Formula  Symmetry  Case  Functional  E_f [eV]
Sc4PdAg3  P4/mmm  neutral Sc vacancy, site 2g at 0 0 0.12, Sc-rich  r²SCAN  1.82
Y5PdAl4  P4/mmm  neutral Pd vacancy, Pd-rich  r²SCAN  2.20
tetragonal Ir2NaP2  I4/mmm, No. 139  point defect V_P^×, P-rich growth conditions  r²SCAN  1.72
monoclinic Hf5N2  C2/c, No. 15  point defect V_N^×, N-rich growth conditions  r²SCAN  3.93
monoclinic Er2Si2O7 (erbium disilicate)  C2/m, No. 12  point defect V_Si^×, Si-rich growth conditions  r²SCAN  14.08
Pt2In3  P-3m1  neutral In vacancy, site 1a at 0 0 0, In-rich  r²SCAN  1.54
rock-salt magnesium sulfide  Fm-3m, No. 225  point defect V_S^×, S-rich growth conditions  r²SCAN  4.80
SrCuO2  Cmcm  neutral O vacancy, site 4c at 0 0.56 0.25, O-rich  r²SCAN  2.74
tetragonal HfMn2S4  P4122, No. 91  point defect V_Mn^×, Wyckoff 4c, x = 0.25, y = 0.25, z = 0.38, manganese-rich  r²SCAN  2.74
monoclinic VSrO3  P21/m, No. 11  point defect v_V^×, V-rich growth conditions  r2SCAN+U  7.06
monoclinic CrMnF5  C2/c, No. 15  point defect V_F^×, 8f site at (0.02, 0.3, 0.97), F-rich conditions  r2SCAN+U  4.99
monoclinic ordered Sc0.125Al0.875N  Cm, No. 8  point defect V_N^×, 4b site (0.03, 0.26, 0.18), under N-rich conditions  r²SCAN  5.15
YTiSi  P4/nmm  neutral Si vacancy, Si-rich  r²SCAN  3.33
tetragonal Ni2LaSi2  I4/mmm, No. 139  point defect V_La^×, La-rich growth conditions  r²SCAN  4.73
LaNiIn  P-62m  neutral In vacancy, In-rich  r²SCAN  1.90
C40 tantalum disilicide  -  point defect V_Ta^×, Ta-rich growth conditions  r²SCAN  3.51
orthorhombic Mg3CuO4  Cmmm, No. 65  point defect V_O^×, 4h position, fractional coordinates 0.27, 0, 0.5, under oxygen-rich conditions  r²SCAN  4.29
FeTi4S8  C2/m  neutral Fe vacancy, Fe-rich  r²SCAN  0.55
orthorhombic NiBi (nickel bismuthide)  Cmcm, No. 63  point defect V_Ni^×, Ni-rich growth conditions  r²SCAN  -0.33
Ti4GeN2  Cmcm  neutral Ge vacancy, Ge-rich  r²SCAN  2.18
orthorhombic LaYO3 (lanthanum yttrium oxide)  Ibca, No. 73  point defect V_La^×, under lanthanum-rich conditions, 8d position at fractional coordinates 0.25, 0.22, 0  r²SCAN  12.84
monoclinic MoTa12O33  C2, No. 5  point defect V_Ta^×, Wyckoff 4c, x = 0.13, y = 0.5, z = 0.23, tantalum-rich  r²SCAN  14.37
hexagonal AgAlO2 (silver aluminate)  P63/mmc, No. 194  point defect V_O^×, O-rich growth conditions  r²SCAN  5.04
CuAu2F8  P21/c  neutral F vacancy, site 4e at 0.08 0.73 0.25, F-rich  r²SCAN  2.55